Within DFT (PBE), the (11-20) surface of Mg2HgZn2Te5 [R3m] (9.0 Å film) is found to have a ⟨dNN⟩ of 2.702 Å, a slab thickness between the outermost nuclei of 7.748 Å and a minimum distance between any two atoms of 2.614 Å.

An atomically thin sheet of SnPS₃ [R-3, No. 148] (2 ML) was studied in r2SCAN+rVV10, where its ⟨dNN⟩ equals 2.201 Å, its separation of the outermost nuclei along the surface normal equals 9.766 Å and its average interlayer spacing equals 6.436 Å.

Within DFT (PBEsol), an Al₂GaAs₃(100) slab [I-4m2, No. 119] (slab thickness = 6.0 Å) is found to have a ⟨dNN⟩ of 2.452 Å, a slab thickness between the outermost nuclei of 4.518 Å and a minimum distance between any two atoms of 2.434 Å.

a BaTa₂O₆(100) slab [Pbam, No. 55] (slab thickness = 12.2 Å) was studied in DFT (PBEsol), where its ⟨dNN⟩ equals 2.004 Å, its slab thickness between the outermost nuclei equals 11.39 Å and its minimum distance between any two atoms equals 1.822 Å.

a V₂AlC MAX phase(10-10) slab [P6₃/mmc, No. 194] (slab thickness = 7.6 Å) was studied in DFT (PBE), where its ⟨dNN⟩ equals 2.158 Å, its slab thickness between the outermost nuclei equals 6.798 Å and its minimum distance between any two atoms equals 1.961 Å.

Within DFT-LDA, a Co₂NiSi₆(110) slab [Immm, No. 71] (slab thickness = 6.1 Å) is found to have a ⟨dNN⟩ of 2.265 Å, a slab thickness between the outermost nuclei of 4.424 Å and a minimum distance between any two atoms of 2.249 Å.

a wurtzite CdO(10-10) slab (slab thickness = 12.4 Å) was studied in DFT-LDA, where its ⟨dNN⟩ equals 2.111 Å, its slab thickness between the outermost nuclei equals 10.38 Å and its minimum distance between any two atoms equals 2.057 Å.

Within DFT (PBE), a Pd₂Si(10-10) slab [P-62m, No. 189] (slab thickness = 5.7 Å) is found to have a ⟨dNN⟩ of 2.407 Å, a slab thickness between the outermost nuclei of 4.208 Å and a minimum distance between any two atoms of 2.391 Å.

Within DFT (PBEsol), the (100) surface of rutile TiO2 [P42/mnm] (11.5 Å film) is found to have a ⟨dNN⟩ of 1.871 Å, a slab thickness between the outermost nuclei of 11.07 Å and a minimum distance between any two atoms of 1.832 Å.

Within DFT (PBE), an AlBNP(11-20) slab [P3m1, No. 156] (slab thickness = 6.3 Å) is found to have a ⟨dNN⟩ of 1.698 Å, a slab thickness between the outermost nuclei of 5.298 Å and a minimum distance between any two atoms of 1.416 Å.

a Fe₂TeO₆(001) slab [P4₂/mnm, No. 136] (slab thickness = 4.5 Å) was studied in DFT (PBE) (remark: not the ground state), where its ⟨dNN⟩ equals 1.884 Å, its slab thickness between the outermost nuclei equals 2.863 Å and its minimum distance between any two atoms equals 1.876 Å.

Within DFT (PBE), a WGeSi(001) slab [Cmcm, No. 63] (slab thickness = 11.6 Å) is found to have a ⟨dNN⟩ of 2.566 Å, a slab thickness between the outermost nuclei of 9.966 Å and a minimum distance between any two atoms of 2.516 Å.

a LiTaO₃(010) slab [Cmcm, No. 63] (slab thickness = 11.3 Å) was studied in DFT (PBEsol), where its ⟨dNN⟩ equals 1.876 Å, its slab thickness between the outermost nuclei equals 9.778 Å and its minimum distance between any two atoms equals 1.784 Å.

Within DFT (PBEsol), the (100) surface of Pd2GaSb [Pmn21] (3.7 Å film) is found to have a ⟨dNN⟩ of 2.454 Å, a slab thickness between the outermost nuclei of 2.682 Å and a minimum distance between any two atoms of 2.390 Å.

Within r2SCAN meta-GGA, a NbVO₅(010) slab [Cm, No. 8] (slab thickness = 9.3 Å) is found to have a ⟨dNN⟩ of 1.742 Å, a slab thickness between the outermost nuclei of 8.460 Å and a minimum distance between any two atoms of 1.598 Å.

Within DFT (PBE), a LaY(10-10) slab [R-3m, No. 166] (slab thickness = 5.3 Å) is found to have a ⟨dNN⟩ of 3.402 Å, a slab thickness between the outermost nuclei of 3.696 Å and a minimum distance between any two atoms of 3.364 Å.

Within DFT (PBE), an ordered Cd₀.₅Zn₀.₅O(010) slab [Cm, No. 8] (slab thickness = 8.6 Å) is found to have a ⟨dNN⟩ of 2.006 Å, a slab thickness between the outermost nuclei of 7.055 Å and a minimum distance between any two atoms of 1.871 Å.

Within DFT (PBE), a TiPtSi₂(100) slab [Pmn2₁, No. 31] (slab thickness = 8.1 Å) is found to have a ⟨dNN⟩ of 2.521 Å, a slab thickness between the outermost nuclei of 6.289 Å and a minimum distance between any two atoms of 2.471 Å.

The (10-10) surface of MoGe [P6/mmm] (6.2 Å film) was studied in DFT (PBE), where its ⟨dNN⟩ equals 2.585 Å, its slab thickness between the outermost nuclei equals 4.641 Å and its minimum distance between any two atoms equals 2.534 Å.

a trirutile MgTa₂O₆(100) slab (slab thickness = 7.1 Å) was studied in DFT (PBEsol), where its ⟨dNN⟩ equals 1.908 Å, its slab thickness between the outermost nuclei equals 6.792 Å and its minimum distance between any two atoms equals 1.806 Å.

Within DFT (PBEsol), a B1 AgCl(001) slab (slab thickness = 16.3 Å) is found to have a ⟨dNN⟩ of 2.700 Å, a slab thickness between the outermost nuclei of 13.78 Å and a minimum distance between any two atoms of 2.667 Å.

Within DFT (PBE), a Mg₂ZnO₃(001) slab [Immm, No. 71] (slab thickness = 4.5 Å) is found to have a ⟨dNN⟩ of 2.095 Å, a slab thickness between the outermost nuclei of 3.012 Å and a minimum distance between any two atoms of 2.055 Å.

a LaCo₂Ge₂(101) slab [I4/mmm, No. 139] (slab thickness = 11.4 Å) was studied in DFT (PBE), where its ⟨dNN⟩ equals 2.428 Å, its slab thickness between the outermost nuclei equals 10.51 Å and its minimum distance between any two atoms equals 2.226 Å.

a LiBaBi(11-20) slab [P-6m2, No. 187] (slab thickness = 4.9 Å) was studied in DFT (PBEsol), where its ⟨dNN⟩ equals 2.908 Å, its slab thickness between the outermost nuclei equals 3.074 Å and its minimum distance between any two atoms equals 2.655 Å.